According to LAK on r²SCAN geometries, an H atom (of a hydroxyl; nearest O at 0.993 and 1.71 Å; its O has Ga at 1.87 Å (which has 4 O), In at 2.19 Å (6 O), In at 2.60 Å (5 O)) at interstitial H (charge +1; as a hydroxyl; nearest metals Ga at 2.3 Å, Ga at 2.6 Å, In at 2.7 Å, Ga at 2.9 Å and Ga at 3.1 Å) in underdense amorphous InGaZnO$_4$ of density 4.75 g/cm³ (remark: such values missed their lab check, which had only other elements; a learned potential made the glass; includes a lasting rearrangement of the glass) has an electric quadrupole coupling constant C_Q of the ²H nucleus of 0.210 MHz and a quadrupole asymmetry parameter η of 0.09. At the LAK on r²SCAN geometries level, an H atom (neighbours In at 1.74 Å (which has 5 O); nearest O at 2.88 and 2.96 Å) at interstitial H (charge -1; as H on metal; nearest metals In at 1.7 Å, In at 3.1 Å, In at 3.3 Å, Ga at 3.6 Å and Zn at 3.7 Å) in amorphous In-Ga-Zn-O (In:Ga:Zn = 3:1:2) (remark: such values missed their lab check, which had only other elements; a learned potential made the glass; usually not the lowest form at this charge) shows an electric quadrupole coupling constant C_Q of the ²H nucleus of 0.059 MHz and a quadrupole asymmetry parameter η of 0.04. At the r²SCAN level, an H atom (of a hydroxyl; nearest O at 1.017 and 1.61 Å; its O has Ga at 1.96 Å (which has 4 O), Zn at 1.99 Å (4 O), Zn at 2.14 Å (4 O)) at interstitial H (charge -1; as a hydroxyl; nearest metals Ga at 2.4 Å, Zn at 2.5 Å, Zn at 2.5 Å, Zn at 2.7 Å and Ga at 2.7 Å) in amorphous In-Ga-Zn-O (In:Ga:Zn = 1:3:2) (remark: such values missed their lab check, which had only other elements; a learned potential made the glass; metals trap two of the electrons, and in HSE06 such forms are almost never as stable as charge +1; includes a lasting rearrangement of the glass) shows an electric quadrupole coupling constant C_Q of the ²H nucleus of 0.156 MHz and a quadrupole asymmetry parameter η of 0.04. According to r²SCAN, an H atom (neighbours In at 1.97 Å (which has 6 O), In at 2.03 Å (5 O), In at 2.08 Å (4 O); nearest O at 2.61 and 2.62 Å) at an O vacancy holding two H (charge 0; as two H on metals; the missing O was bonded to 3 In; nearest metals In at 1.9 Å, In at 2.1 Å, In at 2.1 Å, In at 3.7 Å and In at 3.7 Å) in amorphous In-Ga oxide (In:Ga = 3:1) (remark: such values missed their lab check, which had only other elements; a learned potential made the glass) has an electric quadrupole coupling constant C_Q of the ²H nucleus of -0.037 MHz and a quadrupole asymmetry parameter η of 0.23. According to r²SCAN, an H atom (neighbours Ga at 1.56 Å (which has 3 O); nearest O at 2.61 and 2.61 Å) at interstitial H (charge -1; as H on metal; nearest metals Ga at 1.6 Å, Zn at 2.6 Å, Zn at 2.9 Å, Zn at 3.0 Å and Zn at 3.0 Å) in amorphous In-Ga-Zn oxide (In:Ga:Zn = 1:1:4) (remark: such values missed their lab check, which had only other elements; a learned potential made the glass; usually not the lowest form at this charge) has an electric quadrupole coupling constant C_Q of the ²H nucleus of 0.072 MHz and a quadrupole asymmetry parameter η of 0.00. At the r²SCAN level, an H atom (neighbours Zn at 1.63 Å (which has 3 O), Zn at 1.75 Å (3 O); nearest O at 2.43 and 2.50 Å) at interstitial H (charge -1; as H on metal; nearest metals Zn at 1.6 Å, Zn at 1.7 Å, In at 2.6 Å, In at 2.7 Å and In at 3.5 Å) in amorphous In-Ga-Zn-O (In:Ga:Zn = 3:1:1) (remark: such values missed their lab check, which had only other elements; a learned potential made the glass; usually not the lowest form at this charge; includes a lasting rearrangement of the glass) shows an electric quadrupole coupling constant C_Q of the ²H nucleus of 0.048 MHz and a quadrupole asymmetry parameter η of 0.81. According to LAK on r²SCAN geometries, an H atom (neighbours In at 1.73 Å (which has 4 O), In at 2.40 Å (6 O); nearest O at 2.47 and 2.50 Å) at an O vacancy holding two H (charge 0; as two H on metals; the missing O was bonded to 2 In and 1 Zn; nearest metals In at 2.0 Å, Zn at 2.3 Å, In at 2.4 Å, Ga at 2.8 Å and Ga at 3.4 Å) in amorphous In-Ga-Zn-O (In:Ga:Zn = 3:2:1) (remark: such values missed their lab check, which had only other elements; a learned potential made the glass) has an electric quadrupole coupling constant C_Q of the ²H nucleus of 0.060 MHz and a quadrupole asymmetry parameter η of 0.08. At the LAK on r²SCAN geometries level, an H atom (neighbours Zn at 1.60 Å (which has 3 O), Zn at 1.92 Å (3 O); nearest O at 2.51 and 2.68 Å) at an O vacancy holding one H (charge -1; as H on metal; the missing O was bonded to 1 Ga and 3 Zn; nearest metals Ga at 1.5 Å, Zn at 1.7 Å, Zn at 1.8 Å, Zn at 2.0 Å and Ga at 3.3 Å) in gallium zinc oxide (amorphous, 1 Ga per 1 Zn) (remark: such values missed their lab check, which had only other elements; a learned potential made the glass; metals trap two of the electrons, and in HSE06 such forms are almost never as stable as charge +1) shows an electric quadrupole coupling constant C_Q of the ²H nucleus of 0.051 MHz and a quadrupole asymmetry parameter η of 0.49. According to r²SCAN, an H atom (neighbours Ga at 1.55 Å (which has 3 O); nearest O at 2.72 and 2.84 Å) at an O vacancy holding one H (charge +1; as H on metal; the missing O was bonded to 3 Ga; nearest metals Ga at 1.7 Å, Ga at 2.7 Å, Zn at 3.2 Å, Ga at 3.3 Å and Zn at 3.5 Å) in amorphous In-Ga-Zn oxide (In:Ga:Zn = 1:2:1) (remark: such values missed their lab check, which had only other elements; a learned potential made the glass) has an electric quadrupole coupling constant C_Q of the ²H nucleus of 0.077 MHz and a quadrupole asymmetry parameter η of 0.04. According to HSE06 on r²SCAN geometries, an H atom (neighbours In at 2.00 Å (which has 5 O), In at 2.13 Å (5 O), In at 2.16 Å (4 O); nearest O at 2.63 and 2.76 Å) at an O vacancy holding two H (charge 0; as two H on metals; the missing O was bonded to 4 In; nearest metals In at 2.1 Å, In at 2.2 Å, In at 2.3 Å, In at 2.3 Å and In at 3.4 Å) in amorphous In-Ga-Zn-O (In:Ga:Zn = 10:1:1) (remark: such values missed their lab check, which had only other elements; a learned potential made the glass; the sign means little, as η is near 1) has an electric quadrupole coupling constant C_Q of the ²H nucleus of -0.028 MHz and a quadrupole asymmetry parameter η of 1. At the LAK on r²SCAN geometries level, an H atom (neighbours Zn at 1.67 Å (which has 3 O), In at 1.92 Å (4 O); nearest O at 2.67 and 2.68 Å) at an O vacancy holding one H (charge -1; as H on metal; the missing O was bonded to 3 In and 1 Zn; nearest metals Zn at 1.8 Å, In at 2.2 Å, In at 2.7 Å, In at 2.8 Å and In at 3.4 Å) in amorphous In-Ga-Zn-O (In:Ga:Zn = 2:1:1) (remark: such values missed their lab check, which had only other elements; a learned potential made the glass; it may ionize in a larger cell; metals trap two of the electrons, and in HSE06 such forms are almost never as stable as charge +1) shows an electric quadrupole coupling constant C_Q of the ²H nucleus of 0.062 MHz and a quadrupole asymmetry parameter η of 0.32. At the LAK on r²SCAN geometries level, an H atom (neighbours Zn at 1.69 Å (which has 3 O), In at 1.95 Å (4 O); nearest O at 2.68 and 2.75 Å) at an O vacancy holding one H (charge +1; as H on metal; the missing O was bonded to 3 In and 1 Zn; nearest metals Zn at 1.8 Å, In at 2.2 Å, In at 2.4 Å, In at 2.6 Å and In at 3.2 Å) in amorphous In-Ga-Zn-O (In:Ga:Zn = 2:1:2) (remark: such values missed their lab check, which had only other elements; a learned potential made the glass) shows an electric quadrupole coupling constant C_Q of the ²H nucleus of -0.039 MHz and a quadrupole asymmetry parameter η of 0.85. According to HSE06 on r²SCAN geometries, an H atom (neighbours Ga at 1.63 Å (which has 3 O), In at 2.00 Å (4 O); nearest O at 2.80 and 2.88 Å) at an O vacancy holding one H (charge +1; as H on metal; the missing O was bonded to 1 In, 1 Ga and 1 Zn; nearest metals Ga at 1.8 Å, In at 2.1 Å, Zn at 2.4 Å, In at 3.2 Å and Zn at 3.3 Å) in amorphous In-Ga-Zn-O (In:Ga:Zn = 4:2:3) (remark: such values missed their lab check, which had only other elements; a learned potential made the glass) has an electric quadrupole coupling constant C_Q of the ²H nucleus of 0.079 MHz and a quadrupole asymmetry parameter η of 0.18. According to HSE06 on r²SCAN geometries, an H atom (neighbours Ga at 1.52 Å (which has 3 O), Ga at 1.90 Å (3 O); nearest O at 2.17 and 2.59 Å) at an O vacancy holding one H (charge -1; as H on metal; the missing O was bonded to 3 Ga; nearest metals Ga at 1.5 Å, Ga at 1.7 Å, Ga at 2.1 Å, Ga at 3.2 Å and Ga at 3.4 Å) in gallium zinc oxide (amorphous, 5 Ga per 1 Zn) (remark: such values missed their lab check, which had only other elements; a learned potential made the glass; metals trap two of the electrons, and in HSE06 such forms are almost never as stable as charge +1) has an electric quadrupole coupling constant C_Q of the ²H nucleus of 0.111 MHz and a quadrupole asymmetry parameter η of 0.07. According to LAK on r²SCAN geometries, an H atom (of a hydroxyl; nearest O at 0.972 and 2.11 Å; its O has Zn at 2.12 Å (which has 5 O), Zn at 2.14 Å (4 O), In at 2.25 Å (5 O)) at an O vacancy holding two H (charge +2; as one H on metal and a hydroxyl; the missing O was bonded to 1 In and 3 Zn; nearest metals Zn at 2.0 Å, Zn at 2.3 Å, Zn at 2.4 Å, In at 2.4 Å and Zn at 3.2 Å) in amorphous In-Zn oxide (In:Zn = 1:3) (remark: such values missed their lab check, which had only other elements; a learned potential made the glass) has an electric quadrupole coupling constant C_Q of the ²H nucleus of 0.275 MHz and a quadrupole asymmetry parameter η of 0.04. At the HSE06 on r²SCAN geometries level, an H atom (neighbours Ga at 1.74 Å (which has 4 O), In at 2.25 Å (5 O), In at 2.36 Å (5 O); nearest O at 2.56 and 2.66 Å) at an O vacancy holding one H (charge +1; as H on metal; the missing O was bonded to 3 In and 1 Ga; nearest metals Ga at 1.8 Å, In at 2.2 Å, In at 2.3 Å, In at 2.3 Å and In at 3.4 Å) in amorphous In-Ga-Zn-O (In:Ga:Zn = 5:1:3) (remark: such values missed their lab check, which had only other elements; a learned potential made the glass) shows an electric quadrupole coupling constant C_Q of the ²H nucleus of 0.046 MHz and a quadrupole asymmetry parameter η of 0.16.